Calculations on the reaction Si-H* + Si2H6 → Si-SiH3* + SiH4 (ligand exchange on a hydrogen-ended surface) on Si(100)-(2×1), with one H on each dimer atom (1.18 nm² cell) with HSE06-D3(BJ)//r2SCAN+rVV10 (remark: its k-points omit Γ, so the gap may be too wide) yield an E<sub>LUMO</sub> − E<sub>vac</sub> of the slab after reaction, with any gaseous byproduct removed of -3.38 eV.

Calculations on the reaction O-H* + InMe3 → O-InMe2* + CH4 (first ligand exchange) on OH-terminated amorphous SiO<sub>2</sub> (4.1 OH nm⁻²) (1.45 nm² cell) with HSE06-D3(BJ)//r2SCAN+rVV10 (remark: one patch of a glass that a learned potential made) yield an E<sub>LUMO</sub> − E<sub>vac</sub> of the slab after reaction, with any gaseous byproduct removed of -1.52 eV.

Calculations on the etch step (*Ge)(*GeH)2GeF + HF(g) + NH3(g) → (*Ge)(*GeH)GeF2 + *GeH2 + NH3(g) (HF breaking the Ge-Ge chain bond, with NH3 as the proton's relay) on Ge(110) with a monolayer of H (one on each outermost Ge atom) (1.36 nm² cell) with HSE06-D3(BJ)//r2SCAN+rVV10 (remark: its k-points omit Γ, so the gap may be too wide) yield an E<sub>LUMO</sub> of the reacted slab (E<sub>vac</sub> = 0, any gas product removed) of -3.04 eV.